formula  space group  system  functional  electron effective mass [m_e]  lab value
C-type lutetium pyrosilicate  -  -  PBE  0.46  -
NaCl-type rubidium hydride  -  +0.75% biaxial strain in the (001) plane  PBEsol  0.46  -
Ga4Al3Sb7  R3m, rhombohedral  -  rSCAN  0.05  -
β-silicon nitride  -  -  PBE  0.50  Si3N4 (amorphous): electron mass 0.5 m_e (film, approximate value)